Computed values

zincblende CoN | SOGGA | calculated band gap 0.00 eV
TiIrZnAl (F-43m) | GGA-PBEsol | formation energy -0.66 eV/atom
CsKScInCl6 (#146) | r²SCAN (remark: doubtful) | hole mass (harmonic mean over directions) 1.042 m_e
La6CoO12 (R-3) | HSE | net magnetic moment 0.16 μB/atom
AlB3As4 (R3m), at 8 GPa | LDA | volume 14.3 Å³/atom
AgPdSn2 (#123) | PET-MAD-S 1.6 (machine-learned potential) | elastic constant C11 80.05 GPa | elastic constant C12 47.58 GPa | elastic constant C13 65.84 GPa | elastic constant C33 92.05 GPa | elastic constant C44 -13.83 GPa
MgZn2S3 (#119), at 2 GPa | GGA-PBEsol | calculated band gap 2.50 eV
TaRuPtCu (Pmmm) | MACE-MPA-0 (machine-learned potential) | lowest optical phonon at the zone centre (negative if imaginary) 105.0 cm⁻¹
HfN (#194), keeping the NbN lattice | GGA-PBEsol | density of states within about 0.2 eV of the Fermi level 0.285 states/eV per atom | mean Fermi velocity 5.695 10⁵ m/s
BaSrTe2 (#166), +3% [11-20] uniaxial strain | SG4 | calculated band gap 1.36 eV
BaMg2AsBi (#156) | r²SCAN | hole mass (harmonic mean over directions) 0.227 m_e
LiSePS (#6) | r²SCAN | formation energy -0.67 eV/atom
Ca5Se4Te (I4/m) | v2-sregTM | calculated smallest direct gap 2.586 eV
BeCd3Se2Te2 (#35) | GGA-PBEsol | transverse speed of sound in a polycrystal 1.830 km/s | elastic Debye temperature 201.9 K
Cu2NiO2 (R-3m) | HISS (remark: doubtful: it relaxed to a cell whose proportions differ from the given one's by over 8%) | density of states within about 0.2 eV of the Fermi level 0.165 states/eV per atom | spin polarisation near the Fermi level 81.21 % | largest spin moment on one atom 1.729 μB
SrScInSnO6 (#146) | r²SCAN | density 5.790 g/cm³ | mean distance to the nearest neighbour 2.099 Å | lattice constant a 5.548 Å | lattice constant c 14.91 Å | mean distance from the Sc site to its 6 nearest neighbours 2.130 Å